Calculated properties

Au grain-boundary diffusion in fcc Cu along the Σ5 (310)[001] symmetric tilt boundary | DFT (r2SCAN) (remark: this method missed its lab check) | Em of the substitutional Au–Cu vacancy pair along [001]: 0.99 eV | Em of the substitutional Au–Cu vacancy pair along [13̄0]: 1.16 eV | energy barrier for Au interstitial or interstitialcy migration along [001]: 1.17 eV | energy barrier for Au interstitial or interstitialcy migration along [13̄0]: 1.32 eV